First-principles data

r2SCAN+U predicts that Cu5CoSc6O13 (P3m1) has a density ρ of 4.57 g cm⁻³ and an energy above the convex hull of competing phases of 47 meV per atom.
r2SCAN+rVV10 gives orthorhombic Mn3 P4 Ru1 Ti1 (Cmcm) a density ρ of 5.98 g cm⁻³, an energy above the convex hull of competing phases of 147 meV per atom, an E_coh per atom of 4.67 eV per atom and a density of states at the Fermi level of 0.56 per eV per atom.
r2SCAN+rVV10 gives CuPI5 (Pnnm) a heat of formation of -0.1 eV per atom.
r²SCAN gives the hexagonal Al5 Mn1(0001) surface (P-62m) a surface energy γ of 1.0 J m⁻².
r²SCAN gives KBe5Al4B11O28 (P2) a volume of 8 Å^3/atom.
r²SCAN predicts that triclinic Ba3 Fe1 N5 W1 (P-1) has a density ρ of 6.48 g cm⁻³, an energy above the convex hull of competing phases of -30 meV per atom and an E_coh per atom of 5.24 eV per atom.
r2SCAN+rVV10 gives monoclinic Al1 S3 Se1 V1 (P2_1) a density ρ of 2.77 g cm⁻³, an energy above the convex hull of competing phases of 206 meV per atom and an E_coh per atom of 4.28 eV per atom.
r2SCAN+rVV10 predicts that trigonal Ag1 In1 Se4 Zn2 (P-3m1) has a volume of 22 Å^3/atom.
r²SCAN gives the (010) surface of BiNbReO6 (P21) a surface energy γ of 1.0 J m⁻².
r²SCAN gives Co3ZnGa3 (I4mm) a volume of 12 Å^3/atom.
r²SCAN gives rhombohedral Cr3 S6 Ti2 (R-3) a spin-spiral stabilization energy relative to the most stable collinear configuration of 0.0 meV per magnetic atom, a spin rotation per unit length along the spiral propagation direction of 0 ° per nm, an angle away from parallel or antiparallel alignment for the spiral's nearest rotating spins of 0.00 degrees and a share of the cost of twisting the spins removed by exchange frustration of 20 %.
r2SCAN+U gives the monoclinic O6 Ta1 Ti2(11-1) surface (C2/m) a surface energy γ of 1.1 J m⁻².
HSE06 predicts that tetragonal Cs4 Pb8 Sn1 (I4mm) has a calculated band gap E_g of 1.1 eV.
r²SCAN gives monoclinic C6 Mg5 N12 Rh1 (C2/m) a heat of formation of -0.5 eV per atom.
r2SCAN+rVV10 predicts that trigonal C1 O2 Zr2 (P-3m1) has a volume of 12 Å^3/atom.
r²SCAN gives ZrTiCrMn3 (P63mc) a maximum on-site magnetic moment of 2.98 μB, a net magnetization of 0.47 T and an absolute value of the spin polarization at E_F of 3 %.
r²SCAN gives cubic K4 Nb4 O24 Sr4 Tc3 Ti1 (P-43m) (remark: the magnetic order is undecided) a net magnetization of 0.1 μ_B/atom.
the RPA on the volume (on r2SCAN's orbitals) predicts that tetragonal At4 Cs1 Rb2 Tl1 (P4/mmm) has a RPA equilibrium volume of 43.33 Å^3/atom.
r²SCAN predicts that monoclinic Mo2 N3 W1 (Cm) has a volume of 11 Å^3/atom.
r²SCAN predicts that Cs3C2Br (Cm) has a density ρ of 2.96 g cm⁻³, an energy above the convex hull of competing phases of 226 meV per atom and an E_coh per atom of 3.58 eV per atom.
HSE06+D3 predicts that monoclinic C2H4As4O4 (P2_1/m) has a calculated minimum vertical gap between the valence and conduction bands of 3.72 eV, a density ρ of 3.50 g cm⁻³ and an energy above the convex hull of competing phases of 261 meV per atom.
r2SCAN+D4 gives trigonal Bi1 Se3 (P-31m) a B_0 of 22 GPa.
LDA predicts that tetragonal Co1 Ga2 (P4/mmm) has a density ρ of 8.19 g cm⁻³, an energy above the convex hull of competing phases of 48 meV per atom and a density of states at the Fermi level of 0.40 per eV per atom.
r2SCAN+U+rVV10 predicts that triclinic BaFe2O3(OH)2·9H2O (P-1) has a maximum on-site magnetic moment of 3.69 μB, a net magnetization of 0.00 T and an energy of the lowest non-ferromagnetic order relative to the ferromagnetic state of -236 meV per magnetic atom.